{"formula": "As5 O9 Rb3", "sg": "P31m", "xc": "PBE", "remark": "doubtful", "harmonic mean of the directional hole effective masses [m_e]": 2.050}
{"formula": "Sn4S7Se", "sg": "P3m1", "xc": "r2SCAN+D3(BJ)", "harmonic mean of the directional hole effective masses [m_e]": 0.574}